Computed values

| Formula | Case | Method | Remark | Estimated outward kinetic energy of the ejected MgF2 after a recoil of 11.7 eV [eV] | Estimated outward kinetic energy of the ejected MgF2 after a recoil of 12.54 eV [eV] | Estimated outward kinetic energy of the ejected MgF2 after a recoil of 19.77 eV [eV] |
|---|---|---|---|---|---|---|
| initially bare MgO(100), then modified (O replaced by 2 F: 0.7 per nm²) | recoil ejection of MgF2 from the surface, kick along the outward normal to the group MgF2 as a whole with ligands that it shared with its neighbours, which has 4 Mg-O and 5 F-Mg bonds to the surface and whose Mg lies 1.41 Å below the highest atom, 1.41 nm² cell at 0 K | r2SCAN molecular dynamics | not checked against measurements | 0.41 | 1.01 | 7.53 |